Calculated properties

pyrite-type PdS₂ was studied in GGA-PBE, where its DOS within ~0.4 eV of EF equals 0.589 states/eV per atom.
Within r2SCAN+D4, the neutral O interstitial (Oᵢ) in Ga₄In₂P₃Sb₃ in Pmm2 (supercell of 24 atoms) is found to have a DOS within ~0.4 eV of EF of 0.027 states/eV per atom.
A S-for-N substitution (S(N)) in Ga₂NP in P3m1 (1/9 substitution) was studied in GGA-PBEsol, where its DOS within ~0.4 eV of EF equals 0.062 states/eV per atom.
Neutral antisite As on the Bi sublattice (As(Bi)) in InBiAsSb in R3m (supercell of 28 atoms) was studied in r²SCAN, where its DOS within ~0.4 eV of EF equals 0.476 states/eV per atom.
Neutral antisite C on the N sublattice (C(N)) in Nb₃CN₂ in R32 (supercell of 24 atoms) was studied in LDA, where its DOS within ~0.4 eV of EF equals 0.441 states/eV per atom.
Within TPSS, BiPd₂BaAs in P4mm is found to have a DOS within ~0.4 eV of EF of 0.588 states/eV per atom.
Within LDA, Sn3C2Ge in P3m1 is found to have a DOS within ~0.4 eV of EF of 0.237 states/eV per atom.
Within PW91, neutral antisite Cu on the Al sublattice (Cu(Al)) in Al₂CuCo in P4/mmm (supercell of 32 atoms) is found to have a DOS within ~0.4 eV of EF of 0.437 states/eV per atom, a spin polarization near EF of 1.22 %, a M_tot per cell of 3.247 μ_B and a maximum spin magnetic moment on a single atom of 0.439 μ_B.
Within GGA-PBE, Ni₄PtCo₂ in C2/m is found to have a DOS within ~0.4 eV of EF of 1.345 states/eV per atom, a spin polarization near EF of -69.65 % and a maximum spin magnetic moment on a single atom of 1.794 μ_B.
A Ga-for-Si substitution (Ga(Si)) in WSiC₂ in P6₃mc (1/8 substitution) was studied in GGA-PBEsol, where its DOS within ~0.4 eV of EF equals 0.381 states/eV per atom.
Within GGA-PBEsol, a neutral In vacancy (V(In)) (next to 3 As and 1 Sb) in GaIn₂As₂Sb in P3m1 (supercell of 24 atoms) is found to have a DOS within ~0.4 eV of EF of 0.345 states/eV per atom.
Within r²SCAN, ordered Hf₀.₈Zr₀.₂N in I4/m is found to have a DOS within ~0.4 eV of EF of 0.290 states/eV per atom.